{"compound": "ZrNbGa", "space_group": "P63/mmc", "method": "r2SCAN meta-GGA", "bulk modulus [GPa]": 142}
{"compound": "Ni4B3", "space_group": "Pnma", "method": "r2SCAN meta-GGA", "bulk modulus [GPa]": 277}
{"compound": "Ti2O3", "space_group": "C2/c", "method": "r2SCAN+U", "bulk modulus [GPa]": 181, "expt.": "Ti2O3 (R-3c): bulk modulus 207.6 GPa (adiabatic)"}
{"compound": "KGaH4", "space_group": "Pnma", "method": "r2SCAN meta-GGA", "bulk modulus [GPa]": 13}
{"compound": "monoclinic Ba2CoSi2O7", "method": "r2SCAN+U", "bulk modulus [GPa]": 83}
{"compound": "Ca2Ni3P4", "space_group": "P-4m2", "method": "r2SCAN meta-GGA", "bulk modulus [GPa]": 117}
{"compound": "In2SnBi2", "space_group": "P-1", "method": "r2SCAN+rVV10", "bulk modulus [GPa]": 36}
{"compound": "LaAuO2", "space_group": "P63/mmc", "method": "r2SCAN meta-GGA", "bulk modulus [GPa]": 106}
{"compound": "CsBeAsO4", "space_group": "Pna21", "method": "r2SCAN meta-GGA", "bulk modulus [GPa]": 56}
{"compound": "Sr2ScF7", "space_group": "P21/c", "method": "r2SCAN+rVV10", "bulk modulus [GPa]": 81}
{"compound": "SrZrGeO5", "space_group": "C2/c", "method": "r2SCAN+rVV10", "bulk modulus [GPa]": 110}
{"compound": "MgSi7P10", "space_group": "P1", "method": "r2SCAN meta-GGA", "bulk modulus [GPa]": 46}
{"compound": "SrB4O7", "space_group": "Pmn21", "method": "r2SCAN meta-GGA", "bulk modulus [GPa]": 160}
{"compound": "Hf5CuSn3", "space_group": "P63/mcm", "method": "DFT (PBEsol)", "bulk modulus [GPa]": 129}
{"compound": "Rb2LiNbSe4", "space_group": "Fddd", "method": "r2SCAN+rVV10", "bulk modulus [GPa]": 16}
{"compound": "FePt5", "space_group": "Cmmm", "method": "r2SCAN meta-GGA", "bulk modulus [GPa]": 253}